DFT results

low-density a-InGaZnO₄ (ρ = 5.53 g/cm³), Ga atom (bonded to 4 O; 3.50 Å from the defect) at interstitial H (charge -1; as a hydroxyl; nearest metals Zn at 2.3 Å, In at 2.5 Å, In at 2.6 Å, In at 3.0 Å and Ga at 3.5 Å) by LAK on r2SCAN geometries (remark: such values missed their lab check; a learned potential made the glass; metals trap two of the electrons, and in HSE06 such forms are almost never as stable as charge +1; includes a lasting rearrangement of the glass) → quadrupole coupling C_Q of ⁷¹Ga -9.5 MHz